First-principles data

When the (100) surface of Pd3Au3Cu2 (space group Immm) (9.8 Å film) is calculated with r²SCAN+SOC, the vacuum work function is 5.07 eV.

When the (112̄0) face of NbAuAl (space group P6₃/mmc) (6.6 Å thin film) is calculated with PBEsol, the vacuum work function is 4.69 eV.